{"formula": "Zr2InAl", "sg": "I-4m2", "xc": "r2SCAN meta-GGA", "a [Å]": 4.168, "c-axis lattice parameter [Å]": 9.717, "calculated density [g/cc]": 6.380, "nearest-neighbor distance averaged over all atoms [Å]": 2.947}
{"formula": "Ca₂SrO₃", "sg": "P3̄m1, trigonal", "xc": "DFT-LDA", "elastic constant C13 [GPa]": 73.37, "elastic constant C33 [GPa]": 217.0, "elastic constant C44 [GPa]": 84.15, "VRH Poisson's ratio": 0.236, "polycrystalline longitudinal sound velocity [km/s]": 7.232, "transverse sound velocity v_t of the polycrystalline aggregate [km/s]": 4.252}